Calculations on Cd3Bi2S2Cl8 (space group C2/m) with r2SCAN+D3(BJ) yield a harmonic mean of the directional hole effective masses of 1.785 m_e. Calculations on Tl5RbCl5Br (space group Pmmm) with DFT (PBE) (remark: doubtful) yield a harmonic mean of the directional hole effective masses of 0.510 m_e. With r2SCAN meta-GGA, we obtain for KCu2NbSe4 (space group Ama2) (biaxially strained by -1.6% in the (001) plane) (remark: doubtful) a harmonic mean of the directional hole effective masses of 1.049 m_e. With r2SCAN+D3(BJ), we obtain for NbS2Cl2 (space group C2/m) (ε = -2.4% along [100], all other strain components zero) a harmonic mean of the directional hole effective masses of 2.322 m_e, an energy relative to the unstrained structure of 3.816 meV/atom and a uniaxial stress (tension positive) of -2.198 GPa. Calculations on Rb3Na2Br5 (space group I4/mmm) with RPBE yield a harmonic mean of the directional hole effective masses of 2.056 m_e. When CdS (P63mc) is measured, the hole mass is 0.8 m_e (wurtzite). With rSCAN, we obtain for wurtzite CdS (space group P63mc) a harmonic mean of the directional hole effective masses of 0.414 m_e. Calculations on Zn2SSe (space group P3m1) (biaxially strained by -3.6% in the (0001) plane) with r2SCAN meta-GGA yield a harmonic mean of the directional hole effective masses of 0.419 m_e and a ⟨σ∥⟩ (tension positive) of -5.915 GPa. With DFT (PBE), we obtain for GaB2N2P (space group P3m1) a harmonic mean of the directional hole effective masses of 0.381 m_e.